| Formula | Space group | Case | Functional | Total spin moment per cell [μ_B] | Largest on-site spin moment [μ_B] |
|---|---|---|---|---|---|
| InGaZnO4 | R3m | Hg substituting for In, 1 in 4 | DFT-LDA | 1 | 0.158 |
| CaCoS₂O₈ | C2/m | neutral v_{O} (site 1 of 3), cell size N_atoms = 36 | GGA-PBEsol | 9 | 2.555 |